In2Si2O7 in C2/m, No. 12, (010) in-plane biaxial strain of -4.5% / DFT (r2SCAN) / me*: 0.38 m_e
In2ZrCl6 in R-3, No. 148 / HLE17 / mh* (harmonic average over directions): 1.153 m_e
Li2GeSe3 in Imm2, No. 44 / EV93 / mh* (harmonic average over directions): 1.021 m_e
ordered Mg0.5Zn0.5Se in P3m1, No. 156, [0001] axis strained uniaxially by +3% / vdW-DF-C09 / mh* (harmonic average over directions): 0.386 m_e
ZrFePb2O6 in Fm-3m, No. 225, same cell size and shape as TiFePb2O6 / TM / density of states N(E) averaged over approximately EF ± 0.2 eV: 0.353 states/eV per atom / spin polarisation in the vicinity of the Fermi level: -100 % / largest local magnetic moment (spin contribution): 1.557 μ_B
Fe6GaSi in P-6m2, No. 187 / WC / calculated E_gap: 0.0 eV
Nb4W2CoNi in R-3m, No. 166, (0001) in-plane biaxial strain of +1% / DFT (r2SCAN) / relative change in the (0001) interplanar spacing: -0.787 %
NiO in Fm-3m, No. 225, under biaxial strain of +1.6% in the (001) plane, other dimensions fixed / WC (remark: not the ground state) / net spin moment: 0.8 μB per atom